Simulation summary

According to r2SCAN+SOC, A15 Nb3Al [Pm-3n] (-0.5% uniaxial strain along [001]) has a density of electronic states g(E) within roughly 0.2 eV on either side of the Fermi level of 1.451 states/eV per atom, an energy difference ΔE with respect to the unstrained lattice of -0.197 meV/atom and a uniaxial stress (tension positive) of 0.045 GPa.
According to PBEsol, WAsS<sub>5</sub> [C2/c] has a computed electronic band gap of 0.00 eV.
According to r2SCAN, ScO2 [Fm-3m] has a formation energy per atom of -2.75 eV atom⁻¹.
At the PBEsol level, Sr3NbN3 [Cmcm] shows a density ρ of 4.806 g/cc, a mean nearest-neighbour distance of 2.231 Å, a cell length a of 9.065 Å, a unit-cell edge length b of 11.10 Å, a length of lattice vector c of 5.463 Å and a Sr-site bond distance averaged over the first neighbor shell of 2.699 Å.
According to SCAN, Ca<sub>2</sub>MgSi<sub>2</sub>Se<sub>7</sub> [P-42<sub>1</sub>m] (remark: doubtful: it includes the strain energy of another functional's geometry) has a formation energy per atom of -1.19 eV atom⁻¹.
At the PBEsol level, NaGaS<sub>2</sub> [I-42d] (same cell size and shape as AgGaS<sub>2</sub>) (remark: doubtful) shows a hole effective mass m<sub>h</sub>* harmonically averaged over directions of 0.733 m₀.
At the PBEsol+D3 level, BaPb<sub>3</sub> [R-3m] (+1.6% isotropic strain within the (0001) plane) shows a density of electronic states g(E) within roughly 0.4 eV on either side of the Fermi level of 0.519 states/eV per atom.
According to B3LYP, selenious anhydride [P4<sub>2</sub>/mbc] has a computed minimum direct energy gap of 5.638 eV and a median energy of optical excitations of 8.948 eV.